First-principles data

[transition-state theory on PBEsol] a single Si adatom on Ir(110) (remark: the same calculation in r2SCAN+rVV10 missed its lab check on barriers; a lower route may have been missed): single-path hopping rate in the second most favourable direction at 25 °C = 6.4e-09 s⁻¹, single-path hopping rate in the second most favourable direction at 100 °C = 9e-05 s⁻¹, single-path hopping rate in the second most favourable direction at 250 °C = 4.7 s⁻¹, single-path hopping rate in the second most favourable direction at 400 °C = 2000 s⁻¹
[transition-state theory on PBEsol with r2SCAN+rVV10's prefactor] single Zn atom adsorbed on W(100) (remark: the same calculation in r2SCAN+rVV10 missed its lab check on barriers): single-path hopping rate in the second most favourable direction at 25 °C = 0.0016 s⁻¹, single-path hopping rate in the second most favourable direction at 100 °C = 2.2 s⁻¹, single-path hopping rate in the second most favourable direction at 250 °C = 8500 s⁻¹, single-path hopping rate in the second most favourable direction at 400 °C = 840000 s⁻¹
[transition-state theory on RPBE with r2SCAN+rVV10's prefactor] lone Au atom adsorbed on Cu(110) with both in-plane lattice constants expanded by 1.5% (remark: not checked against measurements): single-path hopping rate in the second most favourable direction at 25 °C = 0.028 s⁻¹, single-path hopping rate in the second most favourable direction at 100 °C = 17 s⁻¹, single-path hopping rate in the second most favourable direction at 250 °C = 26000 s⁻¹, single-path hopping rate in the second most favourable direction at 400 °C = 1.5e+06 s⁻¹
[transition-state theory on r2SCAN+rVV10] single Cu atom adsorbed on Ag(110) (remark: this method missed its lab check on barriers): single-path hopping rate in the second most favourable direction at 25 °C = 1.8e-09 s⁻¹, single-path hopping rate in the second most favourable direction at 100 °C = 3.3e-05 s⁻¹, single-path hopping rate in the second most favourable direction at 250 °C = 2.4 s⁻¹, single-path hopping rate in the second most favourable direction at 400 °C = 1200 s⁻¹